Computed values

HSE06 on r2SCAN geometries predicts that an O atom (bonded to 1 Ga and 2 Zn; 2.68 Å from the defect) at interstitial H (charge -1; as a hydroxyl; nearest metals Zn at 2.4 Å, Zn at 2.5 Å, Ga at 2.6 Å, Zn at 2.7 Å and Ga at 3.2 Å) in amorphous Ga-Zn-O with Ga:Zn = 1:2 (remark: such values missed their lab check; a learned potential made the glass; the structure isn't a minimum in HSE06; metals trap two of the electrons, and in HSE06 such forms are almost never as stable as charge +1; includes a lasting rearrangement of the glass) has an oxygen-17 quadrupolar coupling C_Q of 5.82 MHz.
r2SCAN ΔSCF gives a Ga atom (neighbours O at 1.82, 1.83 and 1.85 Å; H at 1.58 Å; nearest metal Ga at 3.07 Å; 1.58 Å from the defect) at an O vacancy holding one H (charge +1; as H on metal; the missing O was bonded to 3 Ga; nearest metals Ga at 1.9 Å, Ga at 2.0 Å, Ga at 2.1 Å, Ga at 3.0 Å and Ga at 3.5 Å) in amorphous Ga-Zn-O with Ga:Zn = 5:1 (remark: not checked against measurements; a learned potential made the glass; without the cell's charged background, about 0.2 eV higher per unit of positive charge) a Ga 2p XPS binding energy shift vs. the mean over Ga atoms in the defect-free film of -0.50 eV.
r2SCAN+rVV10 gives GaN (10-10) slab with every top Ga bonded to one OH and every top N to one H, after swapping 1.0 OH/nm² for Cl (A = 0.99 nm² per surface cell) a mean net atomic charge (Bader) of added Cl with 1 Ga neighbours of -0.64 e and a mean Cl-Ga bond length for added Cl bonded to 1 Ga of 2.194 Å.
harmonic transition-state theory on rev-vdW-DF2 gives the reaction SiH3CH3* → SiH2CH3* + H* on Si-terminated C54-TiSi2(111) precovered with 4.4 CH3CH(CH3)O per nm² (1.36 nm² cell) (remark: this method missed its lab check on clean surfaces' barriers; the surface itself rearranges; the layer rearranges into a lower form than its reference; an adsorbed state may be short-lived; the layer has a lower arrangement that the search missed; the saddle has no imaginary mode on a rigid slab; counts from the reactant's rearranged layer; the top may be too high, as its layer is in a higher form than the reactant's; the search may have missed a lower arrangement of the layer; may be too fast, as any rise to the separated fragments isn't counted; a reactant or product has no intact minimum) a base-10 logarithm of the forward reaction rate constant in s⁻¹ at 200 °C of -3.6, a base-10 logarithm of the forward reaction rate constant in s⁻¹ at 300 °C of -1.3 and a base-10 logarithm of the forward reaction rate constant in s⁻¹ at 400 °C of 0.3.
r2SCAN molecular dynamics gives the recoil ejection of TiO2 from the surface of bare TiN(100) modified by O replacing N (2.8 per square nanometre) (outward-normal kick to the whole TiO2 group incl. shared ligands, 3 Ti-N and 8 O-Ti bonds to the surface, Ti 0.22 Å below the highest atom, 0.71 nm² cell, 0 K, one trajectory, 16.18 eV recoil) a maximum restoring force on TiO2 of 6.26 eV/Å, an outward normal displacement Δz of TiO2 at the force maximum of 1.54 Å, a polar emission angle of TiO2 on clearing the surface of 24 °, a lateral center-of-mass kinetic energy of TiO2 upon detachment from the surface of 0.13 eV, a kinetic part of the TiO2 rovibrational energy at escape of 2.99 eV and an Ek(slab) when the TiO2 gets clear of the surface of 1.17 eV.
r2SCAN with half a core hole gives an O atom (neighbours Ga at 1.83 Å (which has 4 O), Zn at 1.97 Å (4 O), Zn at 2.03 Å (5 O)) in amorphous Ga-Zn-O with Ga:Zn = 1:1 (defect-free, quenched sample 8, rearranged to a lower-energy structure, broadened by 1 eV, energy axis aligned to the experimental ZnO peak) (remark: such values missed their lab check; a learned potential made the glass) an O K-edge absorption onset at a cross section of 0.25 Mb of 531.69 eV, a center of gravity of the O K-edge absorption from 528 to 548 eV of 538.73 eV, an energy of the 1st of 4 peaks in the oxygen K-edge X-ray absorption spectrum of 534.1 eV, an O K-edge XAS peak position (peak 2 of 4) of 535.8 eV, an O K-edge absorption peak energy (3rd of 4 peaks) of 538.2 eV and a X-ray absorption peak energy Ep (O K edge, 4th of 4 peaks) of 541.3 eV.
harmonic transition-state theory on optB88-vdW//rev-vdW-DF2 predicts that the reaction MoO2I2* → MoO2I* + I* on Mo(321) precovered with 5.4 Si per nm² (1.11 nm² cell) (remark: the same calculation in rev-vdW-DF2 missed its lab check on clean surfaces' barriers; it may split as it lands; may be too fast, as any rise to the separated fragments isn't counted) has a base-10 logarithm of the forward reaction rate constant in s⁻¹ at 200 °C of 9.6, a base-10 logarithm of the forward reaction rate constant in s⁻¹ at 300 °C of 10.1 and a base-10 logarithm of the forward reaction rate constant in s⁻¹ at 400 °C of 10.4.
binary-encounter-Bethe (BEB) theory on G0W0 levels//ωB97X-D3(BJ) gives gaseous WO(NMe2) (name: (dimethylamido)oxotungsten) (remark: not checked against measurements) a total ionisation cross section σ_ion for 8 eV electrons of 0.0398 Å², a total ionisation cross section σ_ion for 10 eV electrons of 0.650 Å², a total ionisation cross section σ_ion for 12 eV electrons of 1.54 Å², a total ionisation cross section σ_ion for 15 eV electrons of 3.36 Å², a total ionisation cross section σ_ion for 20 eV electrons of 6.71 Å² and a total ionisation cross section σ_ion for 30 eV electrons of 11.3 Å².
transition-state theory on RPBE with r2SCAN+rVV10's prefactor predicts that a lone Cu adatom on the Zr-alloyed Al(111) surface, with Zr in 25% of top-layer sites (remark: not checked against measurements; the adatom is metastable, as it's lower once it enters or rearranges the surface; the added element's arrangement is assumed; only a scale, as the barrier is under 3 kT) has a rate constant k_hop(100 °C) per path, easiest direction of 2.1e+11 s⁻¹, a rate constant k_hop(250 °C) per path, easiest direction of 4.8e+11 s⁻¹ and a rate constant k_hop(400 °C) per path, easiest direction of 7.4e+11 s⁻¹.
r²SCAN predicts that a free-standing 0.44 nm thick (100) film of TaN (Fm-3m) (2 atomic layers, 300 K, current along [001]) (remark: not checked against measurements) has a Sharvin conductance per unit width with EF shifted by -0.2 eV of 8.06 G₀/nm, a Sharvin conductance per unit width with EF shifted by -0.1 eV of 8.42 G₀/nm, a Sharvin conductance per unit width with EF shifted by +0.1 eV of 9.17 G₀/nm and a Sharvin conductance per unit width with EF shifted by +0.2 eV of 9.24 G₀/nm.
rev-vdW-DF2 predicts that an ordered monolayer of the amine C8H19N (R-NH2 → RNH2*, R = octyl) on pristine α-Al2O3(1-102) (Γ = 2.74 molecules nm⁻², 2/cell) has a number of gauche dihedrals in the tail chains of 0 per cell, an average number of bonds formed with the substrate of 1 per molecule and an avg. bond length, adsorbate N to substrate Al of 2.01 Å.
r2SCAN+rVV10 predicts that the band of the O-H stretch of weakly hydrogen-bonded OH bonded to Si (the lower in wavenumber of 2 such; one mode per cell) at the reacting site before the step Zr-O-H* + HfCl4 → Zr-O-HfCl3* + HCl (earlier: ZrCl4 binds at O-H and loses Cl as HCl, then H2O replaces the grafted group's Cl with OH, releasing HCl (three times)) on α-cristobalite SiO2(101) with 4.9 single silanols per nm² (1.6 nm² cell) (remark: not checked against measurements) has an IR intensity per cell from the dynamic dipole normal to the surface of 16 km/mol.